Calculated properties

Q: What does optB86b-vdW give for ZrTe2 in R-3m?
A: The N(E) within ~0.2 eV of E$_F$ is 0.323 states/eV per atom and the average v$_F$ is 5.045 10⁵ m/s.

Q: What does DFT (PBEsol) give for rhombohedral Li$_2$Si in R$\bar{3}$m?
A: The N(E) within ~0.2 eV of E$_F$ is 0.177 states/eV per atom, the free-carrier plasma energy averaged over all directions is 4.135 eV, the in-plane Drude plasma frequency is 4.729 eV, the intraband plasma frequency ω$_p$ (E ∥ c) is 2.559 eV, the orientationally averaged ρλ figure of merit is 22.52 10⁻¹⁶ Ω m² and the basal-plane ρλ is 17.26 10⁻¹⁶ Ω m².

Task: estimate the DFT (PBEsol) result for tetragonal BiO$_2$Y$_2$ in I4/mmm (+2.4% biaxial strain in the (100) plane).
Answer: N(E) within ~0.2 eV of E$_F$ 0.122 states/eV per atom and half-trace of the in-plane stress tensor (compression negative) 2.552 GPa

Task: estimate the PBEsol+U result for tetragonal EuFeGe$_3$ in I4mm.
Answer: N(E) within ~0.2 eV of E$_F$ 0.754 states/eV per atom, spin polarization near the Fermi level 8.22 % and maximum local spin moment 6.677 μB

Task: estimate the r2SCAN meta-GGA result for orthorhombic Al$_5$Mo$_3$ in Fmm2 (on the lattice of Ti3Al5).
Answer: N(E) within ~0.2 eV of E$_F$ 0.450 states/eV per atom

Task: estimate the r2SCAN meta-GGA result for hexagonal Mo$_3$PtRh$_2$ in P$\bar{6}$m2.
Answer: N(E) within ~0.2 eV of E$_F$ 0.832 states/eV per atom

Task: estimate the DFT-LDA result for TaAl5 in Amm2.
Answer: N(E) within ~0.2 eV of E$_F$ 0.359 states/eV per atom

Task: estimate the TPSS result for rock-salt indium(II) selenide (+1.5% biaxial strain in the (001) plane).
Answer: N(E) within ~0.2 eV of E$_F$ 0.490 states/eV per atom and average v$_F$ 8.208 10⁵ m/s

Q: What does HSE06 hybrid DFT give for WPtCu in P-6m2 (on the lattice of NbPtCu)?
A: The N(E) within ~0.2 eV of E$_F$ is 0.332 states/eV per atom and the average v$_F$ is 6.011 10⁵ m/s.

Task: estimate the r2SCAN+SOC result for rhombohedral C$_2$Ge$_2$Pb$_5$Sn in R3m.
Answer: N(E) within ~0.2 eV of E$_F$ 0.393 states/eV per atom

Q: What does mBEEF give for C15 TaV$_2$?
A: The N(E) within ~0.2 eV of E$_F$ is 1.450 states/eV per atom.

Q: What does r2SCAN meta-GGA give for orthorhombic Cu$_3$Mo in Pmm2?
A: The N(E) within ~0.2 eV of E$_F$ is 0.571 states/eV per atom, the average v$_F$ is 3.249 10⁵ m/s, the free-carrier plasma energy averaged over all directions is 4.764 eV and the orientationally averaged ρλ figure of merit is 11.71 10⁻¹⁶ Ω m².

Task: estimate the HSE06 hybrid DFT result for cubic AgLaZn$_2$ in F$\bar{4}$3m (on the lattice of ScAgZn2).
Answer: N(E) within ~0.2 eV of E$_F$ 0.257 states/eV per atom and average v$_F$ 6.223 10⁵ m/s

Q: What does DFT (PBEsol) give for cubic BaFeO$_3$ in Pm$\bar{3}$m (-2.25% biaxial strain in the (001) plane, other dimensions held)?
A: The N(E) within ~0.2 eV of E$_F$ is 0.225 states/eV per atom, the spin polarization near the Fermi level is -26.91 %, the maximum local spin moment is 2.687 μB, the strain-induced change in total energy is 15.64 meV atom⁻¹ and the half-trace of the in-plane stress tensor (compression negative) is -10.13 GPa.

Q: What does DFT (PBEsol) give for Mo6RuCo in Pm-3 (on the lattice of V6RuCo) (remark: doubtful)?
A: The N(E) within ~0.2 eV of E$_F$ is 1.135 states/eV per atom.

Task: estimate the HSE06 hybrid DFT result for C54 titanium disilicide (-2.4% uniaxial strain along [100]).
Answer: N(E) within ~0.2 eV of E$_F$ 0.291 states/eV per atom, strain-induced change in total energy 7.998 meV atom⁻¹ and stress along the uniaxial loading direction (positive for tension) -8.087 GPa

Task: estimate the MS-PBEl result for cubic CaF$_6$W in Fm$\bar{3}$m (remark: doubtful: the average over energy may be far from the value at the Fermi level itself, and can even change the other way).
Answer: N(E) within ~0.2 eV of E$_F$ 1.922 states/eV per atom

Task: estimate the r2SCAN meta-GGA result for cubic PdPtSi in F$\bar{4}$3m.
Answer: N(E) within ~0.2 eV of E$_F$ 0.447 states/eV per atom and average v$_F$ 6.694 10⁵ m/s

Task: estimate the r2SCAN meta-GGA result for monoclinic AuBi$_3$In$_2$ in Cm.
Answer: N(E) within ~0.2 eV of E$_F$ 0.454 states/eV per atom, G$_{VRH}$ 16.55 GPa, isotropic Young's modulus in the Voigt–Reuss–Hill (VRH) scheme 44.82 GPa, Voigt-Reuss-Hill Poisson ratio ν$_{VRH}$ 0.354, aggregate compressional wave velocity V$_P$ 2.674 km s⁻¹ and transverse wave speed c$_T$ in a polycrystalline solid 1.272 km s⁻¹

Task: estimate the DFT (PBEsol) result for Zn7Al in Fm-3m.
Answer: N(E) within ~0.2 eV of E$_F$ 0.277 states/eV per atom, G$_{VRH}$ 30.47 GPa, isotropic Young's modulus in the Voigt–Reuss–Hill (VRH) scheme 81.86 GPa, elastic stiffness constant C$_{11}$ 151.6 GPa, elastic stiffness constant C$_{12}$ 54.94 GPa and elastic stiffness constant C$_{44}$ 22.17 GPa

Task: estimate the AM05+SOC result for tetragonal CuHfZr in I4mm.
Answer: N(E) within ~0.2 eV of E$_F$ 0.554 states/eV per atom and average v$_F$ 3.816 10⁵ m/s

Q: What does HSE06 hybrid DFT give for trigonal ordered Ba$_{0.5}$Ca$_{0.5}$ZnSi in P$\bar{3}$m1 (on the lattice of BaCaZn2Ge2)?
A: The N(E) within ~0.2 eV of E$_F$ is 0.098 states/eV per atom.

Q: What does rVV10 give for TiWS2Te2 in P3m1?
A: The N(E) within ~0.2 eV of E$_F$ is 0.421 states/eV per atom.

Q: What does HISS give for cubic Ir$_4$ScSr in F$\bar{4}$3m?
A: The N(E) within ~0.2 eV of E$_F$ is 0.640 states/eV per atom.

Task: estimate the WC result for tetragonal AuTi$_3$ in P4/mmm.
Answer: N(E) within ~0.2 eV of E$_F$ 1.046 states/eV per atom and average v$_F$ 2.000 10⁵ m/s

Task: estimate the LDA+SOC result for LaAl in I4/mmm.
Answer: N(E) within ~0.2 eV of E$_F$ 1.014 states/eV per atom

Q: What does AM05 give for hexagonal CoSe$_2$V$_6$ in P$\bar{6}$2m?
A: The N(E) within ~0.2 eV of E$_F$ is 1.109 states/eV per atom.

Q: What does r2SCAN+D3(BJ)-ATM give for tetragonal Ir$_2$Y$_3$Zn in P4/mmm (on the lattice of Y3Ir2Au) (remark: doubtful)?
A: The N(E) within ~0.2 eV of E$_F$ is 0.438 states/eV per atom.

Q: What does HSE06 hybrid DFT give for monoclinic NbTaV$_3$ in Cm (at 9 GPa)?
A: The N(E) within ~0.2 eV of E$_F$ is 0.898 states/eV per atom.

Q: What does DFT-LDA give for rhombohedral Nb$_4$Ti in R$\bar{3}$m?
A: The N(E) within ~0.2 eV of E$_F$ is 1.520 states/eV per atom.

Task: estimate the r2SCAN meta-GGA result for tetragonal MnPt$_2$Sc in I4/mmm (on the lattice of TiMnPt2).
Answer: N(E) within ~0.2 eV of E$_F$ 0.378 states/eV per atom, average v$_F$ 5.458 10⁵ m/s, spin polarization near the Fermi level -31.88 % and maximum local spin moment 4.056 μB

Task: estimate the HSE06 hybrid DFT result for orthorhombic dicobalt nitride in Pnnm (+5.4% shear strain between [010] and [100]).
Answer: N(E) within ~0.2 eV of E$_F$ 0.419 states/eV per atom, strain-induced change in total energy 13.05 meV atom⁻¹ and shearing stress 8.951 GPa